## BaLa$_4$FeCu$_4$O$_{13}$ [No. 83], neutral oxygen vacancy defect (v$_\text{O}$) (next to 1 Cu and 1 Fe), 46-atom host supercell
DFT-PBEsol results
density of states within about 0.4 eV of the Fermi level: 0.282 states/eV per atom
spin polarisation near the Fermi level: -27.63 %
largest spin moment on one atom: 2.990 μB